Calculated properties

Task: estimate the GGA-PBEsol result for LaPd5 [P6/mmm].
Answer: magnetic moment 0.00 μ_B/atom